Al1 N2 Sc1 (Pna2₁) ((100) plane strained biaxially by -2.25%, remaining dimensions unchanged) was studied in DFT (PBEsol) (remark: without LO-TO splitting), where its ω_max(Γ) equals 777 cm-1.